Simulation summary

Task: estimate the DFT-r2SCAN result for Ba9Zn4N in I4/m, #87.
Answer: elastic constant C16 -0.9 GPa

Q: What does r2SCAN+rVV10 give for La4BiSbS2 in P2/m?
A: The elastic constant C46 is 22.6 GPa.